Simulation summary

Y4O4I3Br in Cm, monoclinic was studied in BEEF-vdW, where its calculated VBM–CBM gap equals 3.17 eV.
Within DD-r2SCANH, TaHfScO6 in P42nm, tetragonal is found to have a calculated VBM–CBM gap of 5.82 eV.
Within AM05, NiZr3O in Cmcm, orthorhombic is found to have a calculated VBM–CBM gap of 0.00 eV.
Fe3Ge in Pm-3m, cubic was studied in BLYP, where its calculated VBM–CBM gap equals 0.00 eV.